Simulation summary

r2SCAN+rVV10 predicts that cesium bismuth hafnium oxide (Cs5BiHfO3) (Cmc2_1) has a ρ of 4.99 g/cc, a ΔE vs. competing phases of 118 meV/atom and a cohesive energy (E_coh) of 3.92 eV atom⁻¹.
r2SCAN+rVV10 predicts that ordered W0.5Mo0.5O3 (P2_1/c) has a ρ of 6.11 g/cc, a ΔE vs. competing phases of 3 meV/atom and a cohesive energy (E_coh) of 6.15 eV atom⁻¹.
r2SCAN gives the Ir-Ga-Al compound Ir2Ga2Al (I4/mmm) a ρ of 12.99 g/cc, a ΔE vs. competing phases of 172 meV/atom, a cohesive energy (E_coh) of 5.24 eV atom⁻¹ and a Fermi-level density of states of 0.41 per eV per atom.
r2SCAN gives barium indium oxide (Ba2In2O5) (Pbam) a ρ of 6.59 g/cc, a ΔE vs. competing phases of 17 meV/atom and a cohesive energy (E_coh) of 4.87 eV atom⁻¹.
r2SCAN+rVV10 gives BaPbSe2SnTe (Pmn2_1) a ρ of 6.35 g/cc, a ΔE vs. competing phases of 52 meV/atom and a cohesive energy (E_coh) of 3.87 eV atom⁻¹.
PBEsol gives barium zirconium oxide (Ba5Zr4O12) (I4/mmm) a ρ of 6.21 g/cc, a ΔE vs. competing phases of 47 meV/atom and a Fermi-level density of states of 0.10 per eV per atom.
r2SCAN predicts that hafnium mercury tin boride (Hf2HgSnB3) (P-3m1) has a ρ of 11.45 g/cc, a ΔE vs. competing phases of 44 meV/atom, a cohesive energy (E_coh) of 5.71 eV atom⁻¹ and a Fermi-level density of states of 0.13 per eV per atom.
r2SCAN gives Bi2C3Se2 (C2/m) a ρ of 6.34 g/cc, a ΔE vs. competing phases of 59 meV/atom, a cohesive energy (E_coh) of 4.78 eV atom⁻¹ and a Fermi-level density of states of 0.13 per eV per atom.
PBEsol gives samarium iron silicide (SmFe2Si2) (I4/mmm) a ρ of 7.10 g/cc and a Fermi-level density of states of 0.79 per eV per atom.
r2SCAN gives B4Ga3O12Tl (R-3) a ρ of 5.82 g/cc, a ΔE vs. competing phases of 10 meV/atom and a cohesive energy (E_coh) of 5.65 eV atom⁻¹.
r2SCAN gives orthorhombic perovskite GdO3Rh a ρ of 8.76 g/cc, a ΔE vs. competing phases of -57 meV/atom and a cohesive energy (E_coh) of 5.98 eV atom⁻¹.
r2SCAN predicts that the Ac-Rh compound AcRh (Cmcm) has a ρ of 10.55 g/cc, a ΔE vs. competing phases of 51 meV/atom, a cohesive energy (E_coh) of 5.17 eV atom⁻¹ and a Fermi-level density of states of 0.35 per eV per atom.
r2SCAN predicts that C3S2V4 (P-3m1) has a ρ of 4.75 g/cc, a ΔE vs. competing phases of 159 meV/atom, a cohesive energy (E_coh) of 5.97 eV atom⁻¹ and a Fermi-level density of states of 0.31 per eV per atom.
r2SCAN gives lanthanum copper rhodium oxide (La7Cu8RhO16) (P-1) a ρ of 5.59 g/cc, a ΔE vs. competing phases of 61 meV/atom and a cohesive energy (E_coh) of 5.67 eV atom⁻¹.
r2SCAN predicts that Zr4InAl3C5Bi2 (P-6m2) has a ρ of 6.97 g/cc, a cohesive energy (E_coh) of 5.81 eV atom⁻¹ and a Fermi-level density of states of 0.25 per eV per atom.
r2SCAN predicts that Ba2LuHfHO5 (Cmcm) has a ρ of 7.84 g/cc, a ΔE vs. competing phases of 25 meV/atom and a cohesive energy (E_coh) of 6.27 eV atom⁻¹.